Simulation summary

metallic rhodium in Fm-3m, #225 ([111] tensile deformation with full transverse and shear relaxation) was studied in r2SCAN meta-GGA (remark: run without spin, though a magnetic state lies lower at the highest stress; past the first instability in r2SCAN), where its strain perpendicular to both the pulling direction and [1-10] at 25% axial extension equals -3.2 %.